Simulation summary

Nb₂WAlC₂ in P6₃mc, In dopant on an Al site, 1 of 8 replaced | r²SCAN | substitution energy: 0.59 eV
BaCu₄O₄ in P4/nbm, Sr dopant on a Ba site, 1 of 4 replaced | r²SCAN | density of states N(E) averaged over approximately EF ± 0.4 eV: 0.567 states/eV per atom | spin polarization P close to the Fermi level: -32.40 % | net spin magnetic moment per cell: 7.96 μ_B | maximum spin magnetic moment on a single atom: 0.383 μ_B
Sc₄AgCu₂Ga in R-3m, (10-10)-oriented surface, 4.0 Å thick film | vdW-DF2 | density of states N(E) averaged over approximately EF ± 0.2 eV: 1.192 states/eV per atom
MnAu8Cu2, (110) film, about 8 Å thick (on the ordered crystal's own axes), with Hg for the outermost Au | PBEsol (remark: doubtful) | spin polarization P close to the Fermi level: 0.07 %